When HfPtSe2Te2 in P-3m1 is calculated with DFT-LDA, the density of states within about 0.4 eV of the Fermi level is 0.224 states/eV per atom.
When calcium bismuth oxide (CaBi₂O₆) in P-31m, No. 162 is calculated with MACE-MPA-0 (machine-learned potential) (remark: without LO-TO splitting), the highest zone-center phonon is 567 cm-1.
We ran PET-OMat-S (machine-learned potential) on ordered RbCl₀.₈I₀.₂ in C2/m, No. 12 and found that its volume is 40 Å³/atom.
When the (11-20) surface of Ba-Rh-Cu compound BaRhCu₂ in R3m, No. 160 (d_slab = 8.6 Å) is calculated with r2SCAN meta-GGA, the work function is 3.0 eV.
When a neutral Pt antisite on the Hf site in Hf-Pt-Ni-Al compound Hf₃Pt₂NiAl₃ in P31m, No. 157 (simulation box of 27 atoms) is calculated with r2SCAN meta-GGA, the mean outward shift of the defect site's first shell of neighbours is -0.049 Å and the largest shift of a host atom is 0.428 Å.
We ran r2SCAN meta-GGA on the Mn-Ga-Al compound MnGaAl in P4₂/mmc, No. 131 and found that its density of states within about 0.4 eV of the Fermi level is 0.434 states/eV per atom, its spin polarisation near the Fermi level is -17.55 % and its largest spin moment on one atom is 2.365 μB.
We ran HSEsol on the (100) surface of Rh-Ag-Ga compound Rh₂AgGa₂ in P4/mbm, No. 127 (d_slab = 7.1 Å) and found that its computed band gap is 0.0 eV.
When the (010) surface of Ba3Au3Ag2 in Cmcm (11.6 Å film) is calculated with r2SCAN meta-GGA, the work function is 2.1 eV.